Simulation summary

Ta$_{6}$NbPdSe (P4/nmm)
functional: r2SCAN+rVV10
density: 14.08 g/cm³
energy above competing phases: 33 meV/atom
cohesive energy: 7.31 eV/atom
states at Fermi level: 0.75 per eV per atom

K$_{2}$PtC$_{2}$ (P$\bar{3}$m1)
functional: evGW0
calculated band gap: 2.16 eV